Cr4Nb4CN3 [Amm2, No. 38] by PBEsol → formation energy -0.79 eV/atom
Ag2B [P4_2/mnm, No. 136] by PBE+D3(BJ) (remark: doubtful: it includes the strain energy of another functional's geometry) → formation energy 0.83 eV/atom
WZ InAs by LDA → formation energy -0.20 eV/atom [experimental value: InAs (F-43m): formation enthalpy = -57.8 kJ/mol]
IrLaSi3 [I4mm, No. 107] by PBEsol → formation energy -0.92 eV/atom
ZrSi3O8 [C2, No. 5] by PBE (remark: doubtful: it includes the strain energy of another functional's geometry) → formation energy -2.81 eV/atom
GeSi7C8 [Pm, No. 6] by PET-OMAD-S (machine-learned potential) → formation energy -0.18 eV/atom
AlSb [Cmcm] by revTPSS → formation energy 0.01 eV/atom [experimental value: AlSb (sphalerite, F-43m): formation enthalpy = -12.44 kcal/mol (298 K, extrapolated from 800 K with constant ΔCp, solid-electrolyte emf)]
Co6AlTi [P4/mmm, No. 123] by PBE → formation energy -0.23 eV/atom